Calculated properties

With r2SCAN+rVV10, we obtain for Ag4ICl3 (I-42m) a distance to the next valence band of 0.00 eV.
Calculations on C13H5F5O2 (P21) with r2SCAN+rVV10 yield a mean Bader charge (C) of 0.39 e, a mean Bader charge (H) of 0.11 e, a mean Bader charge (O) of -1.16 e and a mean Bader charge (F) of -0.67 e.
With r²SCAN, we obtain for orthorhombic ZrHfO4 (Cmmm, No. 65) a distance to the next valence band of 0.45 eV.
Calculations on cubic IrRbFr2F6 (Fm-3m, No. 225) with r²SCAN yield a calculated band gap of 3.1 eV.
With r²SCAN, we obtain for IrF3 (R-3c) a bulk over shear modulus of 2.27, a longitudinal sound speed of 3.53 km/s, a transverse sound speed of 1.86 km/s, a mean sound speed of 2.08 km/s, a Debye temperature of 270 K and a minimum lattice thermal conductivity of 0.77 W/(m K).
With r²SCAN, we obtain for trigonal ZrIn2F6 (P-3m1, No. 164) a formation energy of -3.1 eV per atom.
With r²SCAN, we obtain for LiTa3O8 (C2/c) an elastic constant (C44) of 73.5 GPa, an elastic constant (C55) of 77.9 GPa, an elastic constant (C66) of 66.5 GPa, an elastic constant (C15) of 9.7 GPa, an elastic constant (C25) of 9.2 GPa and an elastic constant (C35) of 10.6 GPa.
Calculations on monoclinic Ti2NpO6 (C2/m, No. 12) with r2SCAN+U yield a mean Bader charge (Np) of 2.63 e, a mean Bader charge (Ti) of 2.39 e and a mean Bader charge (O) of -1.23 e.
With r²SCAN, we obtain for orthorhombic ZrScY2 (Amm2, No. 38) a quadrupole coupling size (Zr) of 19.9 MHz and a highest NQR line (Zr) of 5.66 MHz.
Calculations on hexagonal KRbCs4Sb2 (P-6m2, No. 187) with r2SCAN+rVV10 yield a nearest neighbours (K–Sb) of 3.62 Å, a nearest neighbours (Rb–Sb) of 3.62 Å and a nearest neighbours (Cs–Cs) of 3.91 Å.
Calculations on triclinic C15H15Br2NO4 (P-1, No. 2) with r2SCAN+rVV10 yield a hole mass (at 2° from a) of 4.5 m_e and a hole mass (at 12° from the normal to the ac plane) of 28 m_e.
Calculations on monoclinic Zn2Ag3Ba2 (C2/m, No. 12) with r²SCAN yield a plasma frequency of 3.34 eV, a rms Fermi velocity of 4.14 ×10⁵ m/s, a resistivity times mean free path of 20.4 ×10⁻¹⁶ Ω m², a lowest plasma frequency of 2.98 eV, a highest plasma frequency of 3.73 eV and a resistivity times mean free path along best axis of 17.2 ×10⁻¹⁶ Ω m².